First-principles data

MS1 gives the (010) surface plane of FrPbBi (Imm2) (10.8 Å thick film) an electron affinity (EA) of 2.85 eV.
hybrid DFT (HSE06) gives the (100) surface plane of ThCrS₃ (Pnma) (14.2 Å thick film) (remark: not the ground state; doubtful) an electron affinity (EA) of 4.19 eV.
TM predicts that the (101) surface plane of SrZn₂P₂ (I4/mmm) (11.2 Å thick film) has an electron affinity (EA) of 3.74 eV.
DFT (r2SCAN) gives a sheet of Sb₆SeTe₈ an electron affinity (EA) of 4.32 eV.
r2SCAN+D3(BJ)-ATM predicts that Ti substituting for I (site 2 of 2) in a sheet of InLiI4O12 (substitution level 1/8) (remark: doubtful) has an electron affinity (EA) of 5.50 eV.
DFT (PBEsol) predicts that the (100) surface plane of baryte (barium sulphate) (8.8 Å thick film) has an electron affinity (EA) of 1.17 eV.
DFT (r2SCAN) predicts that the (112̄0) surface plane of KAgF₆ (R3̄m) (7.7 Å thick film) has an electron affinity (EA) of 8.24 eV.
DFT (r2SCAN) gives a sheet of Sn₅GeS₆ (remark: doubtful) an electron affinity (EA) of 3.08 eV.